Q: What does r²SCAN fit to orders give for VO2 (P21/c) (transition: Curie)?
A: The mean-field estimate of the Curie point from J_ij fitted to spin-configuration energies is 233 K, the Curie-Weiss temperature from energy mapping is 233 K, the magnon band width W_mag (fit to spin configurations) is 184 meV and the spin-wave stiffness constant from a fit to the energies of magnetic configurations is 252 meV Å².
In experiments on it, the Curie-Weiss temperature is -720 K.